Calculated properties

Formula; System; Functional; Remark; log10 of the equilibrium fractional coverage by the intact molecule at 250 °C, ignoring reactions
amorphous SiO2 with 4.1 OH per nm²; "tetrakis(dimethylamido)hafnium adsorbed on a full inhibitor layer of trimethoxy(phenyl)silane (bound by SiPh(OMe)3 + H* → SiC8H11O2* + CH4O; 2.1 per nm²), less one molecule per cell,, 1.45 nm² cell, gas at 10 Pa"; transition-state theory on r2SCAN+rVV10; "not checked against measurements; one patch of a glass that a learned potential made; the reference layer relaxed to a lower form; the slab has a lower form; with estimated vibrations"; -6.4
clean Ru(0001); "(ethylcyclopentadienyl)(pyrrolyl)ruthenium adsorbed on a full inhibitor layer of bis(dimethylamino)dimethylsilane (bound by SiMe2(NMe2)2 → SiC6H17N2* + ½ H2; 1.9 per nm²), lateral cell area 1.57 nm², under 10 Pa of gas"; transition-state theory on optB88-vdW//r2SCAN+rVV10; "not checked against measurements; it binds more strongly between the inhibitors; rates may be too high at low temperature; with estimated vibrations"; -6.3
clean W(110); "bis(ethylbenzene)molybdenum adsorbed on a full inhibitor layer of bis(dimethylamino)dimethylsilane (bound by SiMe2(NMe2)2 → SiC4H12N* + C2H6N*; 1.3 per nm²), less one molecule per cell,, lateral cell area 1.48 nm², under 10 Pa of gas"; transition-state theory on r2SCAN+rVV10; "not checked against measurements; a structure isn't fully relaxed; crowded by its periodic images; with estimated vibrations"; 0.0
amorphous Si3N4 with 4.3 NH2 and 4.3 NH per 100 Å² of surface; "Mo(CO)6 adsorbed on a full inhibitor layer of methanesulfonic acid (bound by MeSO3H + NH2* → CH3SO3* + NH3; 3.4 per nm²), less one molecule per cell,, lateral cell area 1.16 nm², under 10 Pa of gas"; transition-state theory on optB88-vdW//r2SCAN+rVV10; "not checked against measurements; one patch of a glass that a learned potential made; the slab has a lower form; with estimated vibrations"; -5.1